Simulation summary

| formula | space group | theory | remark | result |
|---|---|---|---|---|
| triclinic Pt₈Ge₅As₃Se₈(001) surface | No. 1 | the study of adsorption in HSE06+D4 (starting from r2SCAN's structures) | on one of two sides that nearly tie | adsorption energy ΔE_H calculated with HSE06+D4 -0.33 eV; adsorption energy ΔE_S calculated with HSE06+D4 0.55 eV; E_ads(H) − E_ads(S) (HSE06+D4) -0.88 eV |
| orthorhombic Bi₂Al₄O₉(001) surface | No. 55 | the study of adsorption in HSE06+D4 (starting from r2SCAN's structures) | - | adsorption energy ΔE_H calculated with HSE06+D4 0.27 eV |
| orthorhombic Sc₂B₃C(010) surface | No. 63 | the study of adsorption in HSE06+D4 (starting from r2SCAN's structures) | - | adsorption energy ΔE_H calculated with HSE06+D4 -1.33 eV; CO adsorption energy (HSE06+D4) -2.82 eV; HSE06+D4 adsorption energy difference ΔE_H* − ΔE_CO* 1.49 eV |
| tetragonal CuInSiS₄(001) surface | No. 82 | the study of adsorption in HSE06+D4 (starting from r2SCAN+rVV10's structures) | - | adsorption energy ΔE_H calculated with HSE06+D4 1.43 eV |